Calculations on Ba2LaInS5 (space group Cmc21, orthorhombic) with r²SCAN + spin-orbit coupling yield a valence-band spin splitting of 0.00 meV, a spin-orbit-induced spin splitting in the conduction band of 0.00 meV and a conduction-band spin-splitting constant α of 0.05 eV Å.
Calculations on Ba8P5At (space group I-4, tetragonal) with r²SCAN + spin-orbit coupling yield a valence-band spin splitting of 1 meV, a coefficient α of the SOC-induced valence-band spin splitting of 0.07 eV Å and a spin-orbit-induced spin splitting in the conduction band of 0.00 meV.
Calculations on NaLuO2 (space group R-3m, rhombohedral) with r²SCAN + spin-orbit coupling yield a valence-band spin splitting of 0.00 meV, a coefficient α of the SOC-induced valence-band spin splitting of 0.00 eV Å, a spin-orbit-induced spin splitting in the conduction band of 0.00 meV and a conduction-band spin-splitting constant α of 0.00 eV Å.
With r²SCAN + spin-orbit coupling, we obtain for cristobalite-type boron arsenate a valence-band spin splitting of 0.00 meV and a spin-orbit-induced spin splitting in the conduction band of 0.00 meV.
Calculations on MgSnSe2 (space group R-3m, rhombohedral) with r²SCAN + spin-orbit coupling yield a valence-band spin splitting of 0.00 meV, a coefficient α of the SOC-induced valence-band spin splitting of 0.00 eV Å, a spin-orbit-induced spin splitting in the conduction band of 0.00 meV and a conduction-band spin-splitting constant α of 0.00 eV Å.
With r²SCAN + spin-orbit coupling, we obtain for C13H15ClO7 (space group P1, triclinic) a valence-band spin splitting of 0.00 meV and a spin-orbit-induced spin splitting in the conduction band of 0.00 meV.
Calculations on FrAgCu2Cl4 (space group I222, orthorhombic) with r²SCAN + spin-orbit coupling yield a valence-band spin splitting of 1 meV and a spin-orbit-induced spin splitting in the conduction band of 0.00 meV.
Calculations on BiI2Cl (space group C2/m, monoclinic) with r²SCAN + spin-orbit coupling yield a valence-band spin splitting of 0.00 meV, a coefficient α of the SOC-induced valence-band spin splitting of 0.00 eV Å, a spin-orbit-induced spin splitting in the conduction band of 0.00 meV and a conduction-band spin-splitting constant α of 0.00 eV Å.
Calculations on BaPt4P6 (space group C2/c, monoclinic) with r²SCAN + spin-orbit coupling yield a valence-band spin splitting of 0.00 meV, a coefficient α of the SOC-induced valence-band spin splitting of 0.00 eV Å, a spin-orbit-induced spin splitting in the conduction band of 0.00 meV and a conduction-band spin-splitting constant α of 0.00 eV Å.
Calculations on C2H3CdCl2N3S (space group P21/c, monoclinic) with r²SCAN + spin-orbit coupling yield a valence-band spin splitting of 0.00 meV, a coefficient α of the SOC-induced valence-band spin splitting of 0.00 eV Å, a spin-orbit-induced spin splitting in the conduction band of 0.00 meV and a conduction-band spin-splitting constant α of 0.00 eV Å.
With r²SCAN + spin-orbit coupling, we obtain for Ba4Te3F2 (space group C2/m, monoclinic) a valence-band spin splitting of 0.00 meV, a coefficient α of the SOC-induced valence-band spin splitting of 0.00 eV Å, a spin-orbit-induced spin splitting in the conduction band of 0.00 meV and a conduction-band spin-splitting constant α of 0.00 eV Å.
With r²SCAN + spin-orbit coupling, we obtain for C11H11AgN2O3S (space group P-1, triclinic) a valence-band spin splitting of 0.00 meV, a coefficient α of the SOC-induced valence-band spin splitting of 0.00 eV Å, a spin-orbit-induced spin splitting in the conduction band of 0.00 meV and a conduction-band spin-splitting constant α of 0.00 eV Å.
Calculations on Tl5SbO5 (space group Cmc21, orthorhombic) with r²SCAN + spin-orbit coupling yield a valence-band spin splitting of 0.00 meV, a spin-orbit-induced spin splitting in the conduction band of 0.00 meV and a conduction-band spin-splitting constant α of 0.14 eV Å.
Calculations on beta-SDU with r²SCAN + spin-orbit coupling yield a valence-band spin splitting of 0.00 meV, a coefficient α of the SOC-induced valence-band spin splitting of 0.00 eV Å, a spin-orbit-induced spin splitting in the conduction band of 0.00 meV and a conduction-band spin-splitting constant α of 0.00 eV Å.
With r²SCAN + spin-orbit coupling, we obtain for PbLa2Cl8 (space group C2/m, monoclinic) a valence-band spin splitting of 0.00 meV, a coefficient α of the SOC-induced valence-band spin splitting of 0.00 eV Å, a spin-orbit-induced spin splitting in the conduction band of 0.00 meV and a conduction-band spin-splitting constant α of 0.00 eV Å.
With r²SCAN + spin-orbit coupling, we obtain for Rb3K3PbBr8 (space group R-3m, rhombohedral) a valence-band spin splitting of 0.00 meV, a coefficient α of the SOC-induced valence-band spin splitting of 0.00 eV Å, a spin-orbit-induced spin splitting in the conduction band of 0.00 meV and a conduction-band spin-splitting constant α of 0.00 eV Å.
With r²SCAN + spin-orbit coupling, we obtain for CsCuZrBr6 (space group C2) a valence-band spin splitting of 2 meV, a spin-orbit-induced spin splitting in the conduction band of 6 meV and a conduction-band spin-splitting constant α of 0.05 eV Å.
Calculations on K3BiSe3 (space group P213) with r²SCAN + spin-orbit coupling yield a valence-band spin splitting of 18 meV, a spin-orbit-induced spin splitting in the conduction band of 0.00 meV and a conduction-band spin-splitting constant α of 0.07 eV Å.
Calculations on BiGaAl2S6 (space group C2/c, monoclinic) with r²SCAN + spin-orbit coupling yield a valence-band spin splitting of 0.00 meV, a coefficient α of the SOC-induced valence-band spin splitting of 0.00 eV Å, a spin-orbit-induced spin splitting in the conduction band of 0.00 meV and a conduction-band spin-splitting constant α of 0.00 eV Å.
Calculations on BAsO3 (space group P-1, triclinic) with r²SCAN + spin-orbit coupling yield a valence-band spin splitting of 0.00 meV, a coefficient α of the SOC-induced valence-band spin splitting of 0.00 eV Å, a spin-orbit-induced spin splitting in the conduction band of 0.00 meV and a conduction-band spin-splitting constant α of 0.00 eV Å.
With r²SCAN + spin-orbit coupling, we obtain for C15H12N4S (space group P-1, triclinic) a valence-band spin splitting of 0.00 meV, a coefficient α of the SOC-induced valence-band spin splitting of 0.00 eV Å, a spin-orbit-induced spin splitting in the conduction band of 0.00 meV and a conduction-band spin-splitting constant α of 0.00 eV Å.
Calculations on BaNb2V2O11 (space group R-3m, rhombohedral) with r²SCAN + spin-orbit coupling yield a valence-band spin splitting of 0.00 meV, a coefficient α of the SOC-induced valence-band spin splitting of 0.00 eV Å, a spin-orbit-induced spin splitting in the conduction band of 0.00 meV and a conduction-band spin-splitting constant α of 0.00 eV Å.
With r²SCAN + spin-orbit coupling, we obtain for KNaLaBiO5 (space group P4/nmm, tetragonal) a valence-band spin splitting of 0.00 meV, a coefficient α of the SOC-induced valence-band spin splitting of 0.00 eV Å, a spin-orbit-induced spin splitting in the conduction band of 0.00 meV and a conduction-band spin-splitting constant α of 0.00 eV Å.
Calculations on Na2GaAlS4 (space group I-4) with r²SCAN + spin-orbit coupling yield a valence-band spin splitting of 0.00 meV and a spin-orbit-induced spin splitting in the conduction band of 0.00 meV.